crystal  symmetry  method  mean lattice thermal conductivity at 300 K [W/(m K)]  lattice thermal conductivity across the c axis at 300 K [W/(m K)]  lattice thermal conductivity along the c axis at 300 K [W/(m K)]  mean lattice thermal conductivity at 300 K with a single isotope of each element [W/(m K)]
tetragonal Ga3In5Sb8  I-4m2  DFT-r2SCAN  11.42  11.26  11.74  11.49